- Nb3WC4 (space group R-3m): r²SCAN+rVV10 formation energy -0.45 eV per atom
- MnFe2Sb2(PO4)5(SO4) (space group P1, #1): r²SCAN+U formation energy -2.08 eV per atom